First-principles data

With DFT-LDA, we obtain for RbInSeS in P2/m (remark: doubtful: it includes the strain energy of another functional's geometry) an energy of mixing ΔE_mix (reference states: RbInS2 and RbInSe2, both in space group R-3m) of 13.44 meV atom⁻¹.